Computed values

PBEsol on HSE06 geometries gives Pd on C's site in C [Fd-3m] (charge +1, spin 1/2, about C3v symmetry, nucleus: C with 4 C at 1.52 to 1.55 Å, 5.44 Å from the atom with the most spin, mean of 3 alike) an isotropic ¹³C hyperfine coupling constant of 7.65 MHz, a ¹³C anisotropic hyperfine parameter b (A∥ = a + 2b) of 1.06 MHz and an atomic spin population (Voronoi partitioning) of 0.008 electrons.

DD-PBE0 on HSE06 geometries gives a carbon-on-silicon antisite defect complexed with phosphorus substituting for silicon in 4H-SiC [P6$_3$mc] (4H polytype, charge 0, spin 1/2, on the quasi-cubic site of Si and the quasi-cubic site of Si, about C1 symmetry, nucleus: C with 3 C at 1.56 to 1.57 Å, part of the defect and with the most spin) (remark: this charge is never the stable one) an isotropic ¹³C hyperfine coupling constant of 111 MHz, a ¹³C anisotropic hyperfine parameter b (A∥ = a + 2b) of 57.1 MHz and an atomic spin population (Voronoi partitioning) of 0.531 electrons.